Compound  Space group  Theory  Density of states within about 0.4 eV of the Fermi energy [states/eV per atom]
ordered La2Y2Sn0.5Ge1.5O  Amm2  GAM  0.987